DFT results

vacancy-compensated Y-doped Pca2₁ Hf0.5Zr0.5O2, Y on 6.25% of cation sites and vacancies on 1.56% of O sites, (001) film at +2% biaxial strain, one quasi-random Hf15Zr15Y2O63 cell, uniform polarization reversal with the polar and spacer layers swapping roles by DFT-LDA (remark: not checked against measurements) → E_reversed − E_initial (dopants fixed in place) 11.5 meV per formula unit, spontaneous polarisation along c, taken as half the switched charge 45.6 μC/cm2
polar orthorhombic (Pca21) HfO2 with La on 6.25% of the cation sites and Mo on 3.12% of the cation sites, stress-free, one quasi-random Hf29La2MoO64 cell, uniform polarization reversal with the polar and spacer layers swapping roles by r²SCAN+rVV10 (remark: not checked against measurements) → E_reversed − E_initial (dopants fixed in place) 4.4 meV per formula unit, spontaneous polarisation along c, taken as half the switched charge 52.3 μC/cm2
polar orthorhombic (Pca21) Hf0.5Zr0.5O2 with Cr on 6.25% of the cation sites and compensating vacancies on 1.56% of the O sites, stress-free, one quasi-random Hf15Zr15Cr2O63 cell, uniform polarization reversal with the polar and spacer layers swapping roles by DFT (r2SCAN) (remark: not checked against measurements) → E_reversed − E_initial (dopants fixed in place) 19.5 meV per formula unit, spontaneous polarisation along c, taken as half the switched charge 44.5 μC/cm2
La–Sc co-doped polar o-phase HfO2 (Pca2_1) with La on 3.12% and Sc on 3.12% of cation sites, compensated by vacancies on 1.56% of O sites, stress-free, one quasi-random Hf30LaScO63 cell, uniform polarization reversal with the polar and spacer layers swapping roles by DFT (r2SCAN) (remark: not checked against measurements) → E_reversed − E_initial (dopants fixed in place) 15.9 meV per formula unit, spontaneous polarisation along c, taken as half the switched charge 47.0 μC/cm2